First-principles data

[r2SCAN meta-GGA] Co3Al (P4/mmm): ρ_calc = 7.43 g/cc, signed distance to the hull of all other phases (positive above) = 53 meV per atom, cohesive energy (E_coh) = 4.66 eV atom⁻¹, total density of states (TDOS) at E_F = 0.71 per eV per atom
[r²SCAN+rVV10] GeB₂Se₅ (Pmmn, #59): formation energy = -0.19 eV atom⁻¹
[r²SCAN+rVV10] HfSr₂S₃ (P6₃/mmc, #194), (101̄2) slab: surface energy σ = 0.87 J m⁻²
[r²SCAN+DMFT at 600 K with a fixed double counting] TiV6CrRu8 (Pm-3m), double counting: fixed, bands: r2scan, kelvin: 600: share of the density of states projected onto magnetic ions at the poorer gap edge in dynamical mean-field theory (0 if there is no gap or a wide band sets it) = 0.00 %